Within r2SCAN+rVV10, selenium (P-3m1) (NSP calculation) is found to have a ρ<sub>calc</sub> of 5.48 g/cm3 and an atomisation energy per atom of 2.51 eV per atom. Measurements on Se (P3121) find a cohesive energy of 54.3 kcal/mol. Measurements on Se (grey, P3121) find a density of 4810 kg/m³, or 4.81 g/cm³.

Within r²SCAN, ZrPdB (Pmmm) is found to have a ρ<sub>calc</sub> of 8.44 g/cm3, an atomisation energy per atom of 6.22 eV per atom and a DOS at E<sub>F</sub> of 0.297 per eV per atom.

As<sub>5</sub>Ca<sub>3</sub>InW (Cm) was studied in r²SCAN, where its ρ<sub>calc</sub> equals 5.25 g/cm3, its E<sub>compound</sub> − E<sub>competing</sub> phases equals 115 meV atom⁻¹, its atomisation energy per atom equals 3.86 eV per atom and its DOS at E<sub>F</sub> equals 0.13 per eV per atom.

Within r²SCAN, Co<sub>2</sub>FeNi (Fm-3m) is found to have a ρ<sub>calc</sub> of 8.70 g/cm3, an E<sub>compound</sub> − E<sub>competing</sub> phases of 99 meV atom⁻¹, an atomisation energy per atom of 4.72 eV per atom and a DOS at E<sub>F</sub> of 0.68 per eV per atom.